First-principles data

Task: estimate the r2SCAN meta-GGA result for Mn2Fe3Ge [I41/amd].
Answer: absorption of a small sphere in water (400 to 700 nm) 13 μm²/μm³ and absorption of a small sphere in water (700 to 1350 nm) 3.4 μm²/μm³

Task: estimate the r2SCAN meta-GGA result for Ti2PdC [Cmcm].
Answer: absorption of a small sphere in water (400 to 700 nm) 14 μm²/μm³ and absorption of a small sphere in water (700 to 1350 nm) 5.4 μm²/μm³

Q: What does r2SCAN meta-GGA give for Rh3Ir2Pt [P4/mmm]?
A: The absorption of a small sphere in water (400 to 700 nm) is 6.8 μm²/μm³ and the absorption of a small sphere in water (700 to 1350 nm) is 1.6 μm²/μm³.

Task: estimate the r2SCAN meta-GGA result for Sr2Pd4Ga3Si [P-4m2].
Answer: absorption of a small sphere in water (400 to 700 nm) 34 μm²/μm³ and absorption of a small sphere in water (700 to 1350 nm) 4.0 μm²/μm³

Q: What does r2SCAN meta-GGA give for Ti2NiPt [Pmmn]?
A: The absorption of a small sphere in water (400 to 700 nm) is 11 μm²/μm³ and the absorption of a small sphere in water (700 to 1350 nm) is 4.0 μm²/μm³.

Task: estimate the r2SCAN+rVV10 result for AuGa2Te4 [P-42m].
Answer: absorption of a small sphere in water (400 to 700 nm) 7.1 μm²/μm³ and absorption of a small sphere in water (700 to 1350 nm) 9.4 μm²/μm³

Task: estimate the r2SCAN+rVV10 result for Sr2Ag4SnSb3 [P-4m2].
Answer: absorption of a small sphere in water (400 to 700 nm) 15 μm²/μm³ and absorption of a small sphere in water (700 to 1350 nm) 8.4 μm²/μm³

Q: What does r2SCAN meta-GGA give for ZnGa2Al [P4/mmm]?
A: The absorption of a small sphere in water (400 to 700 nm) is 2.2 μm²/μm³ and the absorption of a small sphere in water (700 to 1350 nm) is 0.90 μm²/μm³.